DFT results

r2SCAN+U run on La4Co3O9 [Pnma, orthorhombic] finished: maximum magnetic moment on an individual atom = 2.48 μB, saturation magnetisation μ_0M_s = 0.00 T, min(E_non-FM) − EFM = -64 meV per magnetic atom
r2SCAN+rVV10 run on luzonite-type InGa3As4 finished: average volume per atom = 23.9 Å³ per atom
HSE06 run on hafnium germanate [I41/a, tetragonal] finished: theoretical VBM–CBM gap = 6.18 eV
r2SCAN run on SrCaPb [Pnma, orthorhombic] finished: shear modulus G = 20 GPa, E = 50 GPa
r2SCAN run on holmium hexaboride [Pm-3m, cubic] finished: density = 5.63 g/cm³, E_compound − E_competing phases = 40 meV/atom, DOS(EF) = 0.11 per eV per atom [experiment: density 5.56 g/cm³ (cubic)]
r2SCAN+rVV10 run on Cu2GaAlS4 [I-4, tetragonal] finished: shear modulus G = 38 GPa, E = 101 GPa
r2SCAN+rVV10 run on LiAuS [Fddd] finished: magnetization M = 0.00 μB per atom
r2SCAN, of the electrons alone, at long wavelengths run on chalcopyrite CuBSe2 [I-42d, tetragonal] finished: birefringence = 0.023, optical refractive index = 2.972
r2SCAN run on V4Ru5Zn [R-3m, rhombohedral] (remark: the magnetic order is undecided) finished: magnetization M = 0.11 μB per atom
r2SCAN+rVV10 run on Nb2S9 [P-1, triclinic] finished: phononic thermal conductivity κph parallel to the crystallographic a axis at 300 K from the BTE at the r2SCAN level = 2.56 W/mK, component of the lattice thermal conductivity tensor along b at 300 K (DFT-r2SCAN, BTE) = 2.23 W/mK, phonon thermal conductivity along the c axis at 300 K from r2SCAN Boltzmann transport calculations = 2.23 W/mK, phonon mean-free-path at a normalised accumulated thermal conductivity of 0.5 at 300 K (Peierls–Boltzmann equation, r²SCAN) = 30.7 nm, isotopically pure average lattice thermal conductivity at 300 K (r2SCAN, BTE) = 2.62 W/mK, four-phonon contribution to the total scattering rate of heat-carrying phonons at 300 K (BTE, r2SCAN) = 11.5 %
HSE06+D3 run on sulfur [C2/c, monoclinic] finished: theoretical Eg^dir = 2.87 eV, density = 2.23 g/cm³, E_compound − E_competing phases = 28 meV/atom [experiment: S (S8 molecular solid, Fddd): density 2.07 g/cm³ (298 K)]
Boltzmann equation in r2SCAN run on SrSn3Se4 [Pm, monoclinic] finished: mean ratio of phonon line width to phonon frequency at 300 K (DFT-BTE, r2SCAN) = 16.00 %
r2SCAN run on BaPd2SnAs [P21/m, monoclinic] finished: ΔHf = -0.80 eV per atom
harmonic phonons in HSE06 (as a correction to r2SCAN's) run on SrCu2S2 [I41/amd] finished: first moment of the normalized HSE06 phonon DOS = 167 cm-1, ZPE (HSE06) = 31.0 meV/atom, HSE06 frequency of the softest primitive-cell-doubling mode (negative values denote imaginary frequencies) = 32.6 cm-1, highest phonon wavenumber from the HSE06 hybrid functional = 405 cm-1
r2SCAN run on Fe6ZnInN2 [R-3m, rhombohedral] finished: magnetization M = 0.03 μB per atom
Boltzmann equation in r2SCAN run on Cd2Si2AsP3 [C2] finished: wave-like tunneling fraction of the lattice thermal conductivity at 300 K from the Boltzmann transport equation with r2SCAN = 0.73 %, max-to-min anisotropy ratio of the phonon thermal conductivity at 300 K from r²SCAN BTE calculations = 1.08, lowest directional κL at 300 K (r2SCAN, phonon BTE) = 9.74 W/mK, mode-averaged phonon linewidth normalized by frequency at 300 K with the r2SCAN meta-GGA = 0.9 %, average lattice thermal conductivity at 300 K (r2SCAN) = 10.1 W/mK